DFT results

HISS gives Sn substituting for Ta in Ta2GaC MAX phase (P63/mmc) (1 in 16) a DOS within ~0.4 eV of EF of 0.280 states/eV per atom.
optPBE-vdW gives LaPt3Sb (I4mm) a DOS within ~0.4 eV of EF of 0.521 states/eV per atom.
HSE predicts that ZnAs4 (P21/c) has a DOS within ~0.4 eV of EF of 0.040 states/eV per atom.
WC predicts that a Mo substitutional on Cu (site 1 of 2) in famatinite-type Cu3SbSe4 (16.7% Mo) has a DOS within ~0.4 eV of EF of 0.340 states/eV per atom, a near-EF spin polarization of 11.30 %, a total spin magnetic moment of the cell of 0.766 μ_B and a highest spin magnetic moment among all atomic sites of 0.564 μ_B.
r²SCAN predicts that Fe substituting for V in VMnIrNi (Pmmm) (1 in 8) (remark: doubtful) has a DOS within ~0.4 eV of EF of 0.789 states/eV per atom, a near-EF spin polarization of -31.27 %, a total spin magnetic moment of the cell of 25.26 μ_B and a highest spin magnetic moment among all atomic sites of 3.502 μ_B.
HSE12s predicts that a neutral vacancy on the In sublattice (next to 6 In, 7 La and 1 Y) in La5YIn6 (C2/m) (24-atom cell) has a DOS within ~0.4 eV of EF of 0.611 states/eV per atom.
GGA-PBEsol predicts that Pt2Cu3 (C2/m) has a DOS within ~0.4 eV of EF of 0.627 states/eV per atom.
LDA predicts that a neutral Zr-on-Pt antisite in Zr2PtPdCu2In2 (P-4m2) (32-atom cell) has a DOS within ~0.4 eV of EF of 0.552 states/eV per atom.
r2SCAN+SOC gives Sr2Au4Ge3Sb (C222) a DOS within ~0.4 eV of EF of 0.356 states/eV per atom.
r²SCAN gives a Zn substitutional on Ga in MnRuFeGa (R3m) (1 in 8) a DOS within ~0.4 eV of EF of 0.727 states/eV per atom, a near-EF spin polarization of -2.42 %, a total spin magnetic moment of the cell of 2.629 μ_B and a highest spin magnetic moment among all atomic sites of 3.493 μ_B.
r2SCAN+D3(BJ) predicts that a neutral Te vacancy in Nb2Se3Te (P-6m2) (36-atom cell) has a DOS within ~0.4 eV of EF of 0.667 states/eV per atom.
r²SCAN predicts that Ca2Mg3Zn (P63/mmc) has a DOS within ~0.4 eV of EF of 0.550 states/eV per atom.
GGA-PBEsol predicts that Ti4Co3 (R-3) has a DOS within ~0.4 eV of EF of 1.168 states/eV per atom, a near-EF spin polarization of 7.14 % and a highest spin magnetic moment among all atomic sites of 0.474 μ_B.
r²SCAN predicts that an O substitutional on N in Hf2Zr2CN (Cmmm) (1 in 4) has a DOS within ~0.4 eV of EF of 0.467 states/eV per atom.
r²SCAN gives Ce4CuPt3In2 (Amm2) (remark: doubtful: the average over energy may be far from the value at the Fermi level itself, and can even change the other way) a DOS within ~0.4 eV of EF of 2.992 states/eV per atom.
GGA-PBEsol gives a Ga substitutional on Sn in MgZr6Sn (P-6m2) (1 in 6) a DOS within ~0.4 eV of EF of 0.922 states/eV per atom.